clean Mo(110), inhibitor layer of benzenethiol (bound by PhSH → C6H5S* + ½ H2), 1.54 nm² slab cell, inhibitor loading 0.7 molecules/nm² by r²SCAN+rVV10 => mean interatomic distance of the S-Mo bonds to the surface 2.51 Å, mean interatomic distance of the C-Mo bonds to the surface 2.47 Å, mean Q_Bader of a molecule's largest adsorbed fragment -1.52 e, inhibitor-induced change in the dipole moment of the cell, relative to the uninhibited surface, positive if its positive end points away from the surface 0.41 e Å